DFT (r2SCAN) run on Ti3Ir (Pm-3n), on the lattice of Ti3Hg finished: density of states N(E) averaged over approximately E_F ± 0.2 eV = 1.404 states/eV per atom
PET-OMat-S (machine-learned potential) run on orthorhombic TaMoCo4Ni2 (Amm2, no. 38) (remark: without LO-TO splitting) finished: top zone-centre optical mode = 282 1/cm
WC run on InFeNP (Pmm2), -3% biaxial strain in the (001) plane (remark: doubtful) finished: density of states N(E) averaged over approximately E_F ± 0.2 eV = 0.523 states/eV per atom
DFT-PBEsol run on trigonal NaGaOS (P3m1, no. 156) finished: atomic volume = 16.9 A^3/atom
DFT-PBE run on orthorhombic TaCrN2 (Pmm2, no. 25) (remark: doubtful) finished: magnetic moment = 0.06 μB per atom
MACE-MPA-0 (machine-learned potential) run on rhombohedral YScGa2O6 (R3, no. 146) finished: B_0 = 162 GPa
DFT-PBEsol run on monoclinic InTl2GaSe4 (P2/m, no. 10), under biaxial strain of +1.5% in the (001) plane finished: elastic strain energy = 2.818 meV/atom, half-trace of the in-plane stress tensor (compression negative) = 1.294 GPa
DFT (r2SCAN) run on CrOBr, sheet, -3% biaxial strain in its plane finished: magnetic moment = 1.00 μB per atom